Computed values

Q: What does vdW-DF give for the (11-20) surface plane of ordered ZnSe0.6Te0.4 (R3m, #160) (6.2 Å thick film)?
A: The CBM depth below vacuum is 3.34 eV.

Q: What does r²SCAN give for a S atom occupying a Cl lattice site (S_Cl) in BrCClN2Sr2 (Cm, #8) (site fraction 1/6) (remark: doubtful: two programs disagree under PBEsol)?
A: The max. atomic spin moment ms is 0.759 Bohr magnetons.

Q: What does HSE give for a Sr atom occupying a La lattice site (Sr_La) in LaRu2Si2Y (P4mm, #99) (doped with 12.5% strontium)?
A: The mean density of states in a window of roughly ±0.4 eV centred on EF is 0.480 states/eV per atom.

Q: What does r²SCAN give for a Pb atom occupying an Y lattice site (Pb_Y) in ordered YAs0.5Sb0.5 (R-3m, #166) (site fraction 1/14)?
A: The substitution energy is 3.87 eV.

Q: What does PET-OMat-S (machine-learned potential) give for Mg2PtSn (P6_3/mmc, #194)?
A: The formation energy per atom is -0.55 eV/atom.

Task: estimate the DFT-LDA result for the (100) surface of Ni2AuZn (Pmmn) (6.4 Å film) (remark: doubtful).
Answer: electron work function 5.03 eV

Task: estimate the r²SCAN+D3(BJ) result for Nb substituting for Zr (site 1 of 2) in HfZrSe2Te2 (P3m1) (1 in 6).
Answer: mean density of states in a window of roughly ±0.4 eV centred on EF 0.295 states/eV per atom

Q: What does r²SCAN give for Tl4CdHgSe4 (P2/m)?
A: The formation energy per atom is -0.37 eV/atom.

Q: What does GGA-PBEsol give for CoCu3Ni3 (R3m, #160)?
A: The mean density of states in a window of roughly ±0.4 eV centred on EF is 0.980 states/eV per atom, the DOS spin polarization near EF is -54.21 % and the max. atomic spin moment ms is 1.637 Bohr magnetons.

Task: estimate the HSEsol result for ordered Sb2Se1.5Te1.5 (Immm, #71).
Answer: mean density of states in a window of roughly ±0.2 eV centred on EF 0.406 states/eV per atom

Task: estimate the HSE result for I6KRbSr2 (R3, #146).
Answer: a 8.767 Å and lattice parameter c 22.48 Å

Q: What does HSE give for a neutral Al vacancy (next to 5 As) in GaAl5N3As3 (P1) (24-atom cell)?
A: The mean density of states in a window of roughly ±0.4 eV centred on EF is 0.128 states/eV per atom.

Task: estimate the GAM result for an In atom occupying a Zn lattice site (In_Zn) (site 4 of 4) in Hg2STe5Zn4 (P1, #1) (site fraction 1/12) (remark: doubtful: it includes the strain energy of another functional's geometry).
Answer: substitution energy 0.53 eV

Task: estimate the PET-OMAD-S (machine-learned potential) result for Pd4Se (Fdd2, #43).
Answer: mean atomic volume 15.4 Å3/atom

Task: estimate the MACE-MPA-0 (machine-learned potential) result for a neutral Pd-on-Ge antisite (Pd_Ge) (next to 2 Ge, 2 Pd and 4 Pt) in Ge3PdPt7Si5 (Pm, #6) (32-atom cell, chemical potentials of the pure elements).
Answer: formation energy 0.42 eV

Task: estimate the HSEsol result for the (1 1 1) surface plane of CeCs2I6 (Fm-3m, #225) (6.8 Å thick film).
Answer: calculated direct band gap 2.031 eV

Q: What does revTPSS give for a neutral interstitial Ar atom (Ar_i) in MnO6RaTe (P312, #149) (27-atom simulation cell)?
A: The cell spin magnetic moment is 9 Bohr magnetons and the max. atomic spin moment ms is 2.729 Bohr magnetons.

Q: What does r²SCAN give for Hf2MnRh (P4/mmm, #123) (remark: without LO-TO splitting)?
A: The ω_max(Γ) is 262 cm-1.

Task: estimate the r²SCAN+SOC result for a neutral Hf monovacancy (V_Hf) (site 2 of 3) in CHf3N2Nb (Imm2, #44) (35-atom simulation cell).
Answer: mean density of states in a window of roughly ±0.4 eV centred on EF 0.407 states/eV per atom

Q: What does r²SCAN give for NbZn3Zr4 (P4/mmm, #123)?
A: The bulk modulus is 112 GPa.

Task: estimate the r²SCAN+SOC result for a neutral Pt self-interstitial (Pt_i) in GePtSc (Pnma, #62) (24-atom cell, chemical potentials of the pure elements) (remark: doubtful: it includes the strain energy of another functional's geometry).
Answer: formation energy 1.71 eV

Task: estimate the r²SCAN result for a neutral C monovacancy (V_C) (next to 4 Mo and 2 W) in C3Mo5W (Cm, #8) (36-atom cell, chemical potentials of the pure elements).
Answer: formation energy 0.48 eV

Task: estimate the rev-vdW-DF2 result for W substituting for Mo (next to 2 Mo, 6 Si and 4 Ta) in TiMo2TaSi4 (Pmm2) (1 in 8).
Answer: mean density of states in a window of roughly ±0.4 eV centred on EF 0.498 states/eV per atom

Task: estimate the PET-OMAD-S (machine-learned potential) result for a Sr atom occupying a Ba lattice site (Sr_Ba) in Au2BaCa2 (Cmc2_1, #36) (site fraction 1/6).
Answer: substitution energy -0.05 eV